Computed values

Crystal	Symmetry	System	Theory	Remark	Result
copper dialuminide (CuAl<sub>2</sub>)	I4/mcm	interstitial F diffusion, along [001], the fastest diffusion direction, p(HF) = p(H<sub>2</sub>) = 1 bar, assuming a dilute solution and no compound formation	r²SCAN + harmonic transition-state theory	not checked against measurements; beyond the dilute limit, so only a formal value	common logarithm of the permeability coefficient in atoms per metre per second at 100 °C 19.5; common logarithm of the permeability coefficient in atoms per metre per second at 400 °C 18.7
dipalladium silicide (Pd<sub>2</sub>Si)	P-62m	interstitial F diffusion, parallel to [001] (fastest direction), F<sub>2</sub> pressure of 1 bar, dilute-solution approximation, ignoring compound precipitation	r²SCAN+rVV10 + harmonic transition-state theory on rescaled r²SCAN geometries and vibrations	not checked against measurements; beyond the dilute limit, so only a formal value	common logarithm of the permeability coefficient in atoms per metre per second at 100 °C 16.5; common logarithm of the permeability coefficient in atoms per metre per second at 400 °C 17.3; common logarithm of the permeability coefficient in atoms per metre per second at 800 °C 17.7
titanium(III) nitride (TiN)	Fm-3m	interstitial B diffusion, B<sub>2</sub>H<sub>6</sub>/H<sub>2</sub> atmosphere at 1 bar per gas, treated as a dilute solid solution with no compound precipitation	r²SCAN+rVV10 + harmonic transition-state theory on rescaled r²SCAN geometries and vibrations	not checked against measurements	common logarithm of the permeability coefficient in atoms per metre per second at 100 °C -57.6; common logarithm of the permeability coefficient in atoms per metre per second at 400 °C -19.6; common logarithm of the permeability coefficient in atoms per metre per second at 800 °C -1.9
Ta	Im-3m	O migration by the interstitial mechanism, under 1 bar each of H2O and H2, as if the solution stayed dilute and no compound formed	r²SCAN + harmonic transition-state theory	this method missed its lab check on diffusivities; beyond the dilute limit, so only a formal value	common logarithm of the permeability coefficient in atoms per metre per second at 100 °C 31.3; common logarithm of the permeability coefficient in atoms per metre per second at 400 °C 26.4; common logarithm of the permeability coefficient in atoms per metre per second at 800 °C 24.3
titanium disilicide (TiSi<sub>2</sub>)	Fddd	interstitial P diffusion, PH<sub>3</sub> and H<sub>2</sub> both at 1 bar, dilute solution assumed and compound formation excluded, fastest-direction component, along [100] with a the short axis and c the long axis, host Si pushed off its site and replaced by P in the equilibrium geometry	RPBE + harmonic transition-state theory on rescaled r²SCAN geometries and vibrations	not checked against measurements; a lower, broken-up form of the interstitial isn't counted; one saddle of the network is mostly a move of host atoms, with an assumed prefactor; an unconverged hop may be higher	common logarithm of the permeability coefficient in atoms per metre per second at 100 °C -11.4; common logarithm of the permeability coefficient in atoms per metre per second at 400 °C 3.5; common logarithm of the permeability coefficient in atoms per metre per second at 800 °C 10.5
ruthenium monosilicide (RuSi)	Pm-3m	interstitial O diffusion, H<sub>2</sub>O/H<sub>2</sub> atmosphere at 1 bar per gas, treated as a dilute solid solution with no compound precipitation	PBEsol + harmonic transition-state theory on rescaled r²SCAN geometries and vibrations	not checked against measurements; reaching this path from the most stable site may cost more	common logarithm of the permeability coefficient in atoms per metre per second at 100 °C -40.6; common logarithm of the permeability coefficient in atoms per metre per second at 400 °C -13.4; common logarithm of the permeability coefficient in atoms per metre per second at 800 °C -0.6
nickel monoaluminide (NiAl)	Pm-3m	interstitial F diffusion, F<sub>2</sub> pressure of 1 bar, dilute limit assumed, compound phases excluded	r²SCAN + harmonic transition-state theory	not checked against measurements	common logarithm of the permeability coefficient in atoms per metre per second at 100 °C 11.7; common logarithm of the permeability coefficient in atoms per metre per second at 400 °C 14.6; common logarithm of the permeability coefficient in atoms per metre per second at 800 °C 16.1
Nb	Im-3m	N migration by the interstitial mechanism, under 1 bar of N2, as if the solution stayed dilute and no compound formed	r²SCAN + harmonic transition-state theory	this method missed its lab check on diffusivities; beyond the dilute limit, so only a formal value	common logarithm of the permeability coefficient in atoms per metre per second at 100 °C 37.1; common logarithm of the permeability coefficient in atoms per metre per second at 400 °C 28.6; common logarithm of the permeability coefficient in atoms per metre per second at 800 °C 24.8
elemental rhodium (Rh)	Fm-3m	interstitial N diffusion, N<sub>2</sub> pressure of 1 bar, dilute limit assumed, compound phases excluded	r²SCAN+rVV10 + harmonic transition-state theory on rescaled r²SCAN geometries and vibrations	the same calculation in r2SCAN missed its lab check on diffusivities	common logarithm of the permeability coefficient in atoms per metre per second at 100 °C -21.6; common logarithm of the permeability coefficient in atoms per metre per second at 400 °C -3.9; common logarithm of the permeability coefficient in atoms per metre per second at 800 °C 4.4
W	Im-3m	N migration by the interstitial mechanism, under 1 bar of N2, as if the solution stayed dilute and no compound formed	RPBE + harmonic transition-state theory on rescaled r²SCAN geometries and vibrations	the same calculation in r2SCAN missed its lab check on diffusivities	common logarithm of the permeability coefficient in atoms per metre per second at 100 °C -16.1; common logarithm of the permeability coefficient in atoms per metre per second at 400 °C -0.9; common logarithm of the permeability coefficient in atoms per metre per second at 800 °C 6.2
hafnium(III) nitride (HfN)	Fm-3m	interstitial H diffusion, H<sub>2</sub> pressure of 1 bar, dilute-solution approximation, neglecting tunneling and compound formation	r²SCAN + harmonic transition-state theory	not checked against measurements	common logarithm of the permeability coefficient in atoms per metre per second at 100 °C -20.4; common logarithm of the permeability coefficient in atoms per metre per second at 400 °C -2.7; common logarithm of the permeability coefficient in atoms per metre per second at 800 °C 5.5
titanium (Ti)	P6<sub>3</sub>/mmc	interstitial N diffusion, parallel to [001] (fastest direction), N<sub>2</sub> pressure of 1 bar, dilute-solution approximation, ignoring compound precipitation	r²SCAN + harmonic transition-state theory	this method missed its lab check on diffusivities; beyond the dilute limit, so only a formal value	common logarithm of the permeability coefficient in atoms per metre per second at 100 °C 42.1; common logarithm of the permeability coefficient in atoms per metre per second at 400 °C 31.5; common logarithm of the permeability coefficient in atoms per metre per second at 800 °C 26.7
titanium monoaluminide (TiAl)	P4/mmm	interstitial O diffusion, along the fastest axis, almost isotropic, H<sub>2</sub>O and H<sub>2</sub> partial pressures of 1 bar each, dilute-solution approximation, compound formation neglected	PBEsol + harmonic transition-state theory on rescaled r²SCAN geometries and vibrations	not checked against measurements; run without spin, though r2SCAN would give the crystal moments; a lower path may have been missed; reaching this path from the most stable site may cost more; beyond the dilute limit, so only a formal value	common logarithm of the permeability coefficient in atoms per metre per second at 100 °C 21.2; common logarithm of the permeability coefficient in atoms per metre per second at 400 °C 20.9; common logarithm of the permeability coefficient in atoms per metre per second at 800 °C 21.0
tantalum(III) nitride (TaN)	P-62m	interstitial F diffusion, F kicks out N and occupies its site en route, parallel to [001], the direction of fastest transport, in 1 bar HF + 1 bar H<sub>2</sub>, dilute-solution approximation, ignoring compound precipitation	PBEsol + harmonic transition-state theory on rescaled r²SCAN geometries and vibrations	not checked against measurements; a lower path may have been missed	common logarithm of the permeability coefficient in atoms per metre per second at 100 °C -68.5; common logarithm of the permeability coefficient in atoms per metre per second at 400 °C -30.1; common logarithm of the permeability coefficient in atoms per metre per second at 800 °C -12.2
cobalt metal (Co)	P6<sub>3</sub>/mmc	interstitial O diffusion, ferromagnetic, in the fastest direction, nearly isotropic, under 1 bar each of H2O and H2, as if the solution stayed dilute and no compound formed	RPBE + harmonic transition-state theory	this method missed its lab check on diffusivities	common logarithm of the permeability coefficient in atoms per metre per second at 100 °C -24.3; common logarithm of the permeability coefficient in atoms per metre per second at 400 °C -4.3; common logarithm of the permeability coefficient in atoms per metre per second at 800 °C 5.1
AlIr	Pm-3m	interstitial P diffusion, PH<sub>3</sub>/H<sub>2</sub> atmosphere at 1 bar per gas, treated as a dilute solid solution with no compound precipitation	RPBE + harmonic transition-state theory on rescaled r²SCAN geometries and vibrations	not checked against measurements; the real crystal is probably full of vacancies, unlike this ideal one; the small cell strains the interstitial, raising its energy; the small cell strains the saddle, raising its energy	common logarithm of the permeability coefficient in atoms per metre per second at 100 °C -67.4; common logarithm of the permeability coefficient in atoms per metre per second at 400 °C -27.0; common logarithm of the permeability coefficient in atoms per metre per second at 800 °C -8.2
trinickel silicide (Ni<sub>3</sub>Si)	Pm-3m	interstitial B diffusion, B<sub>2</sub>H<sub>6</sub>/H<sub>2</sub> atmosphere at 1 bar per gas, treated as a dilute solid solution with no compound precipitation	r²SCAN + harmonic transition-state theory	not checked against measurements; beyond the dilute limit, so only a formal value	common logarithm of the permeability coefficient in atoms per metre per second at 800 °C 17.0
platinum (Pt)	Fm-3m	interstitial H diffusion, H<sub>2</sub> pressure of 1 bar, dilute-solution approximation, neglecting tunneling and compound formation	RPBE + harmonic transition-state theory on rescaled r²SCAN geometries and vibrations	the same calculation in r2SCAN missed its lab check on activation energies; run without spin, though r2SCAN would give the crystal moments; rough, as the barrier is comparable to kT	common logarithm of the permeability coefficient in atoms per metre per second at 100 °C 9.7; common logarithm of the permeability coefficient in atoms per metre per second at 400 °C 14.0; common logarithm of the permeability coefficient in atoms per metre per second at 800 °C 16.0
cobalt monosilicide (CoSi)	P2<sub>1</sub>3	interstitial C diffusion, CH<sub>4</sub>/H<sub>2</sub> atmosphere at 1 bar per gas, treated as a dilute solid solution with no compound precipitation	r²SCAN+rVV10 + harmonic transition-state theory on rescaled r²SCAN geometries and vibrations	not checked against measurements	common logarithm of the permeability coefficient in atoms per metre per second at 100 °C -52.2; common logarithm of the permeability coefficient in atoms per metre per second at 400 °C -16.6; common logarithm of the permeability coefficient in atoms per metre per second at 800 °C 0.1
nickel (Ni)	Fm-3m	interstitial F diffusion, ferromagnetic state, at 1 bar HF and 1 bar H<sub>2</sub>, dilute-solution approximation, ignoring compound formation	RPBE + harmonic transition-state theory	not checked against measurements	common logarithm of the permeability coefficient in atoms per metre per second at 100 °C -46.4; common logarithm of the permeability coefficient in atoms per metre per second at 400 °C -17.7; common logarithm of the permeability coefficient in atoms per metre per second at 800 °C -4.3
titanium trialuminide (TiAl<sub>3</sub>)	I4/mmm	interstitial N diffusion, (001) in-plane, fastest direction overall, N<sub>2</sub> gas at 1 bar, extrapolated from infinite dilution assuming no compound forms	r²SCAN+rVV10 + harmonic transition-state theory on rescaled r²SCAN geometries and vibrations	not checked against measurements; beyond the dilute limit, so only a formal value	common logarithm of the permeability coefficient in atoms per metre per second at 100 °C 11.9; common logarithm of the permeability coefficient in atoms per metre per second at 400 °C 14.6; common logarithm of the permeability coefficient in atoms per metre per second at 800 °C 16.0
iridium (Ir)	Fm-3m	interstitial Cl diffusion, Cl<sub>2</sub> pressure of 1 bar, dilute limit assumed, compound phases excluded	RPBE + harmonic transition-state theory on rescaled r²SCAN geometries and vibrations	not checked against measurements; the small cell strains the interstitial, raising its energy; the small cell strains the saddle, raising its energy	common logarithm of the permeability coefficient in atoms per metre per second at 100 °C -120.0; common logarithm of the permeability coefficient in atoms per metre per second at 400 °C -58.8; common logarithm of the permeability coefficient in atoms per metre per second at 800 °C -30.3
AlOs	Pm-3m	interstitial H diffusion, H<sub>2</sub> pressure of 1 bar, dilute-solution approximation, neglecting tunneling and compound formation	r²SCAN+rVV10 + harmonic transition-state theory on rescaled r²SCAN geometries and vibrations	not checked against measurements	common logarithm of the permeability coefficient in atoms per metre per second at 100 °C 8.4; common logarithm of the permeability coefficient in atoms per metre per second at 400 °C 13.3; common logarithm of the permeability coefficient in atoms per metre per second at 800 °C 15.6
titanium monosilicide (TiSi)	Pnma	interstitial H diffusion, over-barrier hopping only, along [010], where transport is fastest, 1 bar H<sub>2</sub> atmosphere, treated as an ideal dilute solution without compound formation	PBEsol + harmonic transition-state theory on rescaled r²SCAN geometries and vibrations	not checked against measurements	common logarithm of the permeability coefficient in atoms per metre per second at 100 °C 9.5; common logarithm of the permeability coefficient in atoms per metre per second at 400 °C 13.8; common logarithm of the permeability coefficient in atoms per metre per second at 800 °C 15.8